Crystal & Space group & System & Functional & Remark & Formation energy per atom [eV/atom] & observed \\
\hline
Ag1 Ni4 S8 & F-43m & - & PET-OMat-S (machine-learned potential) & - & -0.23 & - \\
K2CuCoH6 & P-3m1 & - & GGA-PBEsol & - & -0.24 & - \\
Cu2 Y3 Zn4 & C2/m & - & r²SCAN+SOC & doubtful: it includes the strain energy of another functional's geometry & -0.37 & - \\
CsIrS2 & P63/mmc & - & MS1 & doubtful: it includes the strain energy of another functional's geometry & -0.59 & - \\
Al4 Fe1 Ga2 Zn2 & Amm2 & - & PET-OMat-S (machine-learned potential) & - & -0.08 & - \\
Y3Cu2Al & P4/mmm & - & HSE & doubtful: it includes the strain energy of another functional's geometry & -0.34 & - \\
ordered Li2SiSe1.5S1.5 & P1 & - & PET-OMAD-S (machine-learned potential) & - & -0.97 & - \\
Nb1 Sc1 Si1 & P4/nmm & - & PET-OMAD-S (machine-learned potential) & - & -0.69 & - \\
As2 Se3 & Pnma & - & PET-OMAD-S (machine-learned potential) & - & -0.11 & As2 Se3 (phase not stated): formation enthalpy = -102.6 kJ/mol, or -0.2127 eV/atom \\
Al3 Ga1 In2 Se6 & Cm & - & r²SCAN+D3(BJ) & - & -0.72 & - \\
Nb6 Pd1 V1 & I4/mmm & - & MACE-MPA-0 (machine-learned potential) & - & -0.05 & - \\
Co1 Fe10 Mn2 Ni1 Pt2 & Imm2 & - & r²SCAN & - & -0.15 & - \\
MgZrSb & I4/mmm & - & rev-vdW-DF2 & doubtful: it includes the strain energy of another functional's geometry & -0.52 & - \\
TiTaNbMo6 & Fmm2 & - & GGA-PBEsol & - & -0.09 & - \\
Sc6MnZnN2 & R32 & - & HSE & doubtful: it includes the strain energy of another functional's geometry & -0.94 & - \\
PdAs2 & Pa-3 & - & PET-MAD-S 1.6 (machine-learned potential) & - & -0.34 & - \\
Re1 S3 Se3 W2 & Cm & - & r²SCAN+D3(BJ) & - & -0.62 & - \\
Be1 S1 Se3 Zn3 & R3m & - & OFR2 & - & -0.81 & - \\
Ru1 V7 & I4/mmm & - & HSE & doubtful: it includes the strain energy of another functional's geometry & -0.24 & - \\
ZrCuGa & F-43m & - & PET-OMAD-S (machine-learned potential) & - & -0.41 & - \\
Sc5P4Se & I4/m & - & PET-OMat-S (machine-learned potential) & - & -1.58 & - \\
Au1 In8 & I4/mmm & - & GGA-PBEsol & - & -0.01 & - \\
Mg1 Pd4 Pt1 & Cmmm & - & r²SCAN+SOC & doubtful: it includes the strain energy of another functional's geometry & -0.36 & - \\
Al1 Co1 Ge1 & P4/nmm & - & GGA-PBEsol & - & -0.38 & - \\
InGa4AsSb4 & R3m & - & HSE & doubtful: it includes the strain energy of another functional's geometry & -0.24 & - \\
Ge2 Sb3 Si1 Te9 & Cm & - & MACE-MPA-0 (machine-learned potential) & doubtful: it includes the strain energy of another functional's geometry & -0.09 & - \\
Ge6 In1 Te8 & R-3 & nanosheet, 1 layer thick & rMS-RPBEl & doubtful: it includes the strain energy of another functional's geometry & -0.04 & - \\
Al2 Fe5 & R-3m & - & LDA & doubtful: it includes the strain energy of another functional's geometry & -0.23 & - \\
Ba2 Cd1 Sb2 & Cmc2_1 & - & r²SCAN+SOC & doubtful: it includes the strain energy of another functional's geometry & -1.09 & - \\
AgSb2Te4 & R-3m & - & TM & doubtful: it includes the strain energy of another functional's geometry & -0.10 & - \\
Nb2 Te6 Zr1 & C2/m & nanosheet, 1 layer thick & HSE06+D3(BJ) & doubtful: it includes the strain energy of another functional's geometry & -0.43 & - \\
Ag4 Cu2 Ni3 & Cm & - & GGA-PBEsol & - & 0.12 & - \\